DFT (r2SCAN) predicts that Nb_Al in Al7BN8 [Cm, #8] (ordered alloy, Wyckoff position 4b, coordinated by 4 N at an average distance of 1.90 Å) has a nearest-neighbour distance d_NN of Nb (neighbour: N), charge +2 of 1.85 angstrom, an off-center distance of the Nb dopant, charge state +2 of 0.11 angstrom, a nearest-neighbour distance d_NN of Nb (neighbour: N), charge +1 of 1.98 angstrom, an off-center distance of the Nb dopant, charge state +1 of 0.13 angstrom, a nearest-neighbour distance d_NN of Nb (neighbour: N), charge -2 of 2.11 angstrom and an off-center distance of the Nb dopant, charge state -2 of 0.34 angstrom.